First-principles data

| crystal | system | functional | remark | standard deviation of the complete electron paramagnetic resonance line shape from hyperfine coupling to indium, gallium and hydrogen nuclei [mT] | overall ESR hyperfine broadening from In, Ga and H nuclei (standard deviation σ, single dominant nucleus excluded) [mT] | PR_spin (fraction of cell, ≈170 atoms) |
|---|---|---|---|---|---|---|
| InGaZnO4 in a low-density amorphous state at 4.75 g/cm³ | O vacancy holding two H (charge +1; as H2; the missing O was bonded to 2 In, 1 Ga and 1 Zn; nearest metals Zn at 2.2 Å, Ga at 2.3 Å, In at 2.6 Å, In at 2.6 Å and Ga at 3.2 Å) | HSE06 on r²SCAN geometries | not checked against measurements; a learned potential made the glass; this form is never the stable one in HSE06 | 75.2 | 47.8 | 0.042 |